First-principles data

According to r²SCAN, cubic FrPaO₃ (space group Pm3̄m, cubic) has a m_e* of 16.00 mₑ.

According to r2SCAN+U, CsMn(CO3)2 (space group P-1) has a m_e* of 14.00 mₑ.